DFT results

## CaB2S4 (Cccm), at 600 K
r²SCAN results
frequency at 50% cumulative lattice thermal conductivity for 100 nm grains: 140 cm^-1
frequency at 90% cumulative lattice thermal conductivity for 100 nm grains: 297 cm^-1

## LiNbO3-type zinc metatitanate (R3c, no. 161)
r²SCAN results
remark: signs depend on the cell's orientation
clamped-ion electro-optic coefficient r33: 3.96 pm/V
clamped-ion electro-optic coefficient r51: 0.03 pm/V
clamped-ion electro-optic coefficient r13: 0.03 pm/V
clamped-ion electro-optic coefficient r22: -0.03 pm/V

## MgZnTe2 (R3m)
r²SCAN+rVV10 results
nearest-neighbour bond length d(Zn–Te): 2.64 Å
nearest-neighbour bond length d(Mg–Te): 2.74 Å

## CsGdZnTe3 (Cmcm, no. 63)
r²SCAN+rVV10 results
Cs RMS displacement per axis at 0 K: 0.051 Å
Gd RMS displacement per axis at 0 K: 0.039 Å
Zn RMS displacement per axis at 0 K: 0.052 Å
Te RMS displacement per axis at 0 K: 0.041 Å

## Mg3Ir (P63cm, no. 185)
r²SCAN results
Drude plasma frequency: 4.5 eV
Fermi velocity vF (rms): 0.65 ×10⁶ m/s
total DOS at the Fermi level (both spins): 0.33 per eV per atom
electron-phonon interaction constant λel-ph: 0.23
transport electron-phonon coupling constant: 0.23
phonon energy at 50% of the integrated transport EPC strength λtr: 12 meV

## rock-salt YAs (Fm-3m)
r²SCAN results
vibrational Helmholtz free energy at 50 K: 28 meV/atom
vibrational Helmholtz free energy at 100 K: 24 meV/atom
vibrational Helmholtz free energy at 200 K: 5 meV/atom
vibrational Helmholtz free energy at 298 K: -25 meV/atom
vibrational Helmholtz free energy at 600 K: -162 meV/atom
vibrational Helmholtz free energy at 1000 K: -404 meV/atom

## TlFeBr3 (Pnma, no. 62), at 300 K
r²SCAN+U+rVV10 results
median phonon group velocity (heat-carrying modes, κ_max direction): 0.99 km/s
median heat-carrier lifetime in the most thermally conductive direction: 4.2 ps

## P2Se (P21/m, no. 11), at 300 K
r²SCAN+rVV10 results
intragranular κ_lat along the a axis (grain size 100 nm): 3.0 W m⁻¹ K⁻¹
intragrain lattice thermal conductivity along b for a grain size of 100 nm: 14 W m⁻¹ K⁻¹
lattice contribution to the thermal conductivity along c within one grain of size 100 nm: 0.90 W m⁻¹ K⁻¹

## Cu2HgSnTe2S2 (C2), electrons
r²SCAN + spin-orbit coupling results
remark: The undoped crystal's own electrons and holes change the coefficient by 10 μV/K or more up to 10¹⁸ per cm³ at 300 K, up to 10¹⁹ at 600 K and up to 10²⁰ at 900 K, and the second set's often at heavier doping and lower temperature too. Those values hang on the gap, and on giving electrons and holes the same relaxation time. r2SCAN usually makes a gap too narrow. HSE06 gives these bands a gap of 0.51 eV
(PF/τ)_max (300 K, abs(S) ≥ 100 μV/K): 3.1 ×10¹⁰ W/(m K² s)
(PF/τ)_max (600 K, abs(S) ≥ 100 μV/K): 12 ×10¹⁰ W/(m K² s)

## CaSb2O4 (C2/m, no. 12)
r²SCAN and r²SCAN+rVV10 results
ε_inf: 4.35
ionic dielectric constant ε_ion: 9.45
refractive index: 2.09
optical birefringence: 0.249
normal-incidence reflectance below the band gap: 0.124
electronic polarizability αe: 14.4 Å³ per formula unit

## AgGaGeSe4 (I-4, no. 82), holes
HSE06 + spin-orbit coupling results
Seebeck coefficient α for a doping density of 1e+18/cm³ at room temperature: 630 μV/K
Seebeck coefficient α for a doping density of 1e+19/cm³ at room temperature: 437 μV/K
Seebeck coefficient α for a doping density of 1e+20/cm³ at room temperature: 265 μV/K
Seebeck coefficient α for a doping density of 1e+21/cm³ at room temperature: 125 μV/K

## Ag2ZnSiO4 (Pc, no. 7)
r²SCAN results
maximum longitudinal piezoelectric stress coefficient: 0.57 C/m²
maximum longitudinal piezoelectric coefficient d33*: 16.6 pC/N
maximum shear piezoelectric coefficient d: 26.7 pC/N
absolute hydrostatic piezoelectric constant dh: 1.5 pC/N
largest longitudinal piezoelectric voltage constant: 164 mV m/N
maximum k_t²: 2.5 %

## SrCa3Ti4O12 (Pm), electrons
HSE06 + spin-orbit coupling results
(PF/τ)_max (300 K, abs(S) ≥ 100 μV/K): 21 ×10¹⁰ W/(m K² s)

## Mg2ZrO4 (C2/m)
r²SCAN results
theoretical min. direct gap: 4.48 eV

## Ti2Ru3Sb2 (R3m, no. 160)
r²SCAN results
Kurtz–Perry effective second-harmonic generation coefficient dKP: 64.3 pm/V
largest nonlinear optical coefficient d with fundamental and second harmonic polarised in the same direction: 92.5 pm/V
nonlinear optical Miller delta δM: 0.005 pm/V

## orthorhombic lithium magnesium nitride, holes
HSE06 + spin-orbit coupling results
peak τ-scaled power factor σS²/τ at room temperature: 33 ×10¹⁰ W/(m K² s)
peak τ-scaled power factor σS²/τ at 600 K: 73 ×10¹⁰ W/(m K² s)
peak τ-scaled power factor σS²/τ at 900 K: 100 ×10¹⁰ W/(m K² s)